With BEEF-vdW, we obtain for WMo$_2$B$_2$ [#127] an average volume per atom of 12 Å³/atom.